Computed values

CaLa2Pd4Sb3 (P-4m2, No. 115); DFT-r2SCAN; permittivity at 633 nm (ε1): 4.0; permittivity at 633 nm (ε2): 17
Ca2AuAl7 (P4mm); DFT-r2SCAN; permittivity at 633 nm (ε1): 2.8; permittivity at 633 nm (ε2): 34
Os2Si2U (I4/mmm, No. 139); DFT-r2SCAN; permittivity at 633 nm (ε1): 5.6; permittivity at 633 nm (ε2): 18
GeMnY (Pnma, No. 62); DFT-r2SCAN; permittivity at 633 nm (ε1): 5.7; permittivity at 633 nm (ε2): 18
B4Co4TaY (P4/mmm, No. 123); DFT-r2SCAN; permittivity at 633 nm (ε1): 2.6; permittivity at 633 nm (ε2): 21
C2Ga2MoTa3 (P3m1, No. 156); DFT-r2SCAN; permittivity at 633 nm (ε1): 4.6; permittivity at 633 nm (ε2): 15
La6CoRu2Au (R3); DFT-r2SCAN; permittivity at 633 nm (ε1): -1.1; permittivity at 633 nm (ε2): 23
Au4Ba4Sr (C2/m, No. 12); DFT-r2SCAN; permittivity at 633 nm (ε1): -9.3; permittivity at 633 nm (ε2): 9.1
SrAuAl (P63/mmc); DFT-r2SCAN; permittivity at 633 nm (ε1): -12; permittivity at 633 nm (ε2): 7.8
InLa4Ru (F-43m, No. 216); DFT-r2SCAN; permittivity at 633 nm (ε1): -3.5; permittivity at 633 nm (ε2): 24
IrNb4S8 (P63/mmc, No. 194); DFT-r2SCAN; permittivity at 633 nm (ε1): 12; permittivity at 633 nm (ε2): 8.9
Mg2RhPd (P4/mmm); DFT-r2SCAN; permittivity at 633 nm (ε1): -11; permittivity at 633 nm (ε2): 18
TiCuSiAs (P4/nmm); DFT-r2SCAN; permittivity at 633 nm (ε1): 5.9; permittivity at 633 nm (ε2): 19
AlCuZr6 (I4/mmm, No. 139); DFT-r2SCAN; permittivity at 633 nm (ε1): -6.3; permittivity at 633 nm (ε2): 20
B2Ru3Tb (P6/mmm, No. 191); DFT-r2SCAN; permittivity at 633 nm (ε1): -3.8; permittivity at 633 nm (ε2): 15
ZrAl3-type Pd3Tl (I4/mmm); DFT-r2SCAN; permittivity at 633 nm (ε1): -12; permittivity at 633 nm (ε2): 21
Ir2PdSc4 (R-3m, No. 166); DFT-r2SCAN; permittivity at 633 nm (ε1): 0.57; permittivity at 633 nm (ε2): 20
BaCu2GaSn (P4/nmm); DFT-r2SCAN; permittivity at 633 nm (ε1): -10; permittivity at 633 nm (ε2): 16
Ag5Au6Al (Cmmm); DFT-r2SCAN; permittivity at 633 nm (ε1): -15; permittivity at 633 nm (ε2): 4.4
Al2Co9Nb (P4/mmm, No. 123); DFT-r2SCAN; permittivity at 633 nm (ε1): 0.27; permittivity at 633 nm (ε2): 27
YSn3 (Cmcm); DFT-r2SCAN; permittivity at 633 nm (ε1): -8.9; permittivity at 633 nm (ε2): 23
AlCTa2 MAX phase; DFT-r2SCAN; permittivity at 633 nm (ε1): 3.8; permittivity at 633 nm (ε2): 17
FeLa6Sn2 (Fm-3m, No. 225); DFT-r2SCAN; permittivity at 633 nm (ε1): 3.8; permittivity at 633 nm (ε2): 17
Ca2PPt2 (C2/c, No. 15); DFT-r2SCAN; permittivity at 633 nm (ε1): 3.4; permittivity at 633 nm (ε2): 10
CrVW2 (P4/mmm, No. 123); DFT-r2SCAN; permittivity at 633 nm (ε1): 4.4; permittivity at 633 nm (ε2): 28
GeNi6V (P4/mmm, No. 123); DFT-r2SCAN; permittivity at 633 nm (ε1): -11; permittivity at 633 nm (ε2): 36
CoMnNbTi (P4mm, No. 99); DFT-r2SCAN; permittivity at 633 nm (ε1): 15; permittivity at 633 nm (ε2): 30
Ba2MgPt3Ge4 (P-4m2); DFT-r2SCAN; permittivity at 633 nm (ε1): -4.7; permittivity at 633 nm (ε2): 13
CF2La4N (P2/m, No. 10); DFT-r2SCAN; permittivity at 633 nm (ε1): -1.1; permittivity at 633 nm (ε2): 3.9
Ta2Be17 (R-3m); DFT-r2SCAN; permittivity at 633 nm (ε1): 1.9; permittivity at 633 nm (ε2): 18
AuPd3Sr4 (Pmm2, No. 25); DFT-r2SCAN; permittivity at 633 nm (ε1): -1.3; permittivity at 633 nm (ε2): 14
C2PdTi3 (P63/mmc, No. 194); DFT-r2SCAN; permittivity at 633 nm (ε1): 2.5; permittivity at 633 nm (ε2): 23